Computed values

With rev-vdW-DF2, we obtain for InAsSe₃ [Cmc2₁] a theoretical density of 5.69 g/cm³ and an energy above the convex hull of competing phases of -6 meV/atom.
Calculations on monoclinic UFeGe [P21/m] with DFT-r2SCAN yield a theoretical density of 11.28 g/cm³, an energy above the convex hull of competing phases of -38 meV/atom, an E_coh of 4.98 eV per atom and a DOS at the Fermi level of 0.57 per eV per atom.
Calculations on NbGaGe [Cmcm] with DFT-r2SCAN yield a theoretical density of 8.00 g/cm³, an energy above the convex hull of competing phases of 13 meV/atom, an E_coh of 4.74 eV per atom and a DOS at the Fermi level of 0.24 per eV per atom.
Calculations on LaRhO₃ [Pnma] with r2SCAN+rVV10 yield a theoretical density of 7.75 g/cm³ and an E_coh of 6.17 eV per atom. In experiments on LaRhO3 (Pnma), the density is 7.866 g/cm³ (perovskite, from unit-cell volume).
With DFT-r2SCAN, we obtain for Ca2PaP3 [C2/m] a theoretical density of 4.62 g/cm³, an energy above the convex hull of competing phases of -141 meV/atom and an E_coh of 4.93 eV per atom.
Calculations on LaYO₂ [R3̄m] with DFT-r2SCAN yield a theoretical density of 5.15 g/cm³, an energy above the convex hull of competing phases of 120 meV/atom, an E_coh of 6.50 eV per atom and a DOS at the Fermi level of 0.15 per eV per atom.
With r2SCAN+rVV10, we obtain for Ca₂PtN₂ [Immm] a theoretical density of 6.81 g/cm³, an energy above the convex hull of competing phases of 142 meV/atom and an E_coh of 4.77 eV per atom.
With r2SCAN+rVV10, we obtain for Ca2Mg2As2O [I4/mmm] a theoretical density of 3.72 g/cm³, an energy above the convex hull of competing phases of 6 meV/atom and an E_coh of 4.20 eV per atom.
Calculations on Nd2W2C3 [C2/m] with DFT-r2SCAN yield a theoretical density of 10.32 g/cm³, an energy above the convex hull of competing phases of -18 meV/atom and a DOS at the Fermi level of 0.27 per eV per atom.
Calculations on LiYbSb [Pnma] with r2SCAN+rVV10 yield a theoretical density of 7.20 g/cm³, an energy above the convex hull of competing phases of -67 meV/atom, an E_coh of 3.28 eV per atom and a DOS at the Fermi level of 0.30 per eV per atom.
With DFT-r2SCAN, we obtain for Pd₂CuSn [Pmma] a theoretical density of 10.66 g/cm³, an energy above the convex hull of competing phases of 73 meV/atom, an E_coh of 4.16 eV per atom and a DOS at the Fermi level of 0.56 per eV per atom. Experimentally, Pd2CuSn (cabriite, Pmmm) has a density of 11.1 g/cm³ (directly measured, natural mineral).
Calculations on double perovskite Ca₂MnReO₆ with DFT-r2SCAN yield a theoretical density of 5.93 g/cm³, an energy above the convex hull of competing phases of 5 meV/atom and an E_coh of 5.71 eV per atom.
Calculations on KMoN₂ [I4̄2d] with DFT-r2SCAN yield a theoretical density of 3.78 g/cm³, an energy above the convex hull of competing phases of 45 meV/atom, an E_coh of 4.55 eV per atom and a DOS at the Fermi level of 0.42 per eV per atom.
Calculations on ThCr₂Si₂C [P4/mmm] with DFT-r2SCAN yield a theoretical density of 7.70 g/cm³, an energy above the convex hull of competing phases of 26 meV/atom, an E_coh of 5.43 eV per atom and a DOS at the Fermi level of 0.58 per eV per atom.
Calculations on AlB2-type YB₂ [P6/mmm] with DFT-r2SCAN yield a theoretical density of 5.04 g/cm³, an E_coh of 6.13 eV per atom and a DOS at the Fermi level of 0.285 per eV per atom. In the lab, YB2 (P6/mmm) shows a density of 5.05 g/cm³ (AlB2 type, calculated from lattice parameters).
Calculations on W₁₅MnB₁₆ [C2] with DFT-r2SCAN yield a theoretical density of 15.08 g/cm³, an energy above the convex hull of competing phases of 15 meV/atom, an E_coh of 7.30 eV per atom and a DOS at the Fermi level of 0.37 per eV per atom.